DFT results

When the initial uptake of AlCl3 with no inhibitor on bare Mo(110) versus amorphous SiO2 with 4.1 OH per nm² (precursor at 10 Pa) is calculated with transition-state theory on r2SCAN+rVV10 (no better than guessing on published processes) (remark: this method missed its lab check on sticking probabilities; first steps on ideal surfaces, not a film's selectivity; one patch of a glass that a learned potential made; the reference surface relaxed to a lower form; the slab has a lower form; this approach missed its lab check on selectivity; uptake on Mo(110) may be too high; uptake on SiO2 may be too high), the log10 of the uptake rate on Mo(110) over that on SiO2 (150 °C) is 0.0, the log10 of the uptake rate on Mo(110) over that on SiO2 (250 °C) is 0.0 and the log10 of the uptake rate on Mo(110) over that on SiO2 (350 °C) is 0.0.